Simulation summary

formula & symmetry & case & functional & remark & substitution energy [eV] \\
\hline
Mo1 S4 Se4 W3 & Pmm2 & tellurium-on-selenium substitution (TeSe) (site 1 of 2), 1-in-8 replacement & SevenNet-0 (machine-learned potential) & doubtful: it includes the strain energy of another functional's geometry & 0.80 \\
Hf1 N3 P1 & Amm2 & germanium-on-phosphorus substitution (GeP), 1-in-6 replacement & PET-OMat-S (machine-learned potential) & - & 1.92 \\
GeSiO4 & Cmmm & B substituting for Si, 1 in 8 & PET-MAD-S 1.6 (machine-learned potential) & - & 5.45 \\
C5 Ge1 Sn6 & P3m1 & gallium-on-tin substitution (GaSn) (site 2 of 6), 1-in-18 replacement & GGA-PBEsol & - & -1.50 \\